{"formula": "Zn2Ga3F13", "sg": "R-3m", "xc": "PBE", "E_form [eV/atom]": -2.46}